DFT results

At the r2SCAN+rVV10 level, O-deficient, Mg-doped monoclinic Hf0.5Zr0.5O2 (P21/c), 3.12% of cation sites holding Mg and 1.56% of O sites empty for charge neutrality (polar-phase (111) in-plane lattice, ε∥ = -2%, this phase in its lowest-energy epitaxial orientation, single quasirandom Zr16Hf15MgO63 supercell) (remark: the monoclinic phase is strongly distorted) shows an ECN of Mg of 5.4, an average bond length of Mg of 2.092 Å, an ECN of Hf of 6.4, an average bond length of Hf of 2.110 Å, an ECN of Zr of 6.3 and an average bond length of Zr of 2.124 Å.

At the r2SCAN+rVV10 level, Mg-doped tetragonal (P42/nmc) ZrO2 with Mg on 3.12% of cation sites and compensating vacancies on 1.56% of O sites (polar-phase (001) in-plane lattice, ε∥ = -1%, this phase in its lowest-energy epitaxial orientation, single quasirandom Zr31MgO63 supercell) shows an ECN of Mg of 5.0, an average bond length of Mg of 2.093 Å, an ECN of Zr of 6.7, an average bond length of Zr of 2.149 Å, an ECN of O of 3.4 and an average bond length of O of 2.148 Å.

According to r2SCAN+rVV10, polar orthorhombic (Pca21) HfO2 with Mg on 3.12% of the cation sites and compensating vacancies on 1.56% of the O sites (clamped to the polar phase's (001) plane at +1% biaxial strain, in its own lowest orientation, one quasi-random Hf31MgO63 cell) has an ECN of Mg of 5.4, an average bond length of Mg of 2.105 Å, an ECN of Hf of 6.7, an average bond length of Hf of 2.131 Å, an ECN of O of 3.4 and an average bond length of O of 2.130 Å.